Simulation summary

Q: What does r2SCAN+rVV10 give for the (041) surface of Ca5In2Sb6 in #55?
A: The surface energy σ is 0.72 J m-2.

Task: estimate the r2SCAN+rVV10 result for Ga2Al4O9 in P-3c1.
Answer: total magnetic moment per atom 0.00 Bohr magnetons per atom